First-principles data

When N substituting for O (next to 1 Ti) in Sr3Ti2O6 (I4/mmm) (8.33% N) is calculated with HSE06, the D(E) averaged from about 0.4 eV below to about 0.4 eV above EF is 0.185 states/eV per atom.
We ran vdW-DF3-opt2 on the Zr-Pd-Sn compound ZrPdSn (Pnma, no. 62) and found that its D(E) averaged from about 0.4 eV below to about 0.4 eV above EF is 0.675 states/eV per atom.
We ran PBEsol on a gold substitutional on copper (site 1 of 2) in Cu-Zn-Ga compound Cu6ZnGa (P-6m2, no. 187) (1 of 18 replaced) and found that its D(E) averaged from about 0.4 eV below to about 0.4 eV above EF is 0.293 states/eV per atom.
We ran r2SCAN+rVV10 on a tungsten substitutional on cobalt (12-fold site) in Co-Al compound Co2Al5 (P63/mmc, no. 194) (1 of 8 replaced) and found that its D(E) averaged from about 0.4 eV below to about 0.4 eV above EF is 0.358 states/eV per atom.
When the neutral oxygen interstitial in La-Sc-Zn compound LaScZn2 (P4/mmm, no. 123) (cell size N_atoms = 32) is calculated with LDA, the D(E) averaged from about 0.4 eV below to about 0.4 eV above EF is 0.873 states/eV per atom.
When neutral platinum on the palladium site in Fe-Pt-Pd-Ni compound FePtPd2Ni4 (Pmmm, no. 47) (cell size N_atoms = 32) is calculated with PBEsol, the D(E) averaged from about 0.4 eV below to about 0.4 eV above EF is 1.210 states/eV per atom, the spin polarisation in the vicinity of the Fermi level is -39.90 %, the total spin moment ms of the cell is 25.59 Bohr magnetons and the largest local magnetic moment (spin contribution) is 3.010 Bohr magnetons.
We ran r2SCAN+rVV10 on a neutral Al vacancy (8-fold site) in Rh2NiAl3 (P4/mmm) (24-atom cell) and found that its D(E) averaged from about 0.4 eV below to about 0.4 eV above EF is 0.317 states/eV per atom.
We ran r2SCAN on a neutral aluminum vacancy in AlTi4GeC2 (P-6m2, no. 187) (cell size N_atoms = 32) and found that its D(E) averaged from about 0.4 eV below to about 0.4 eV above EF is 0.490 states/eV per atom.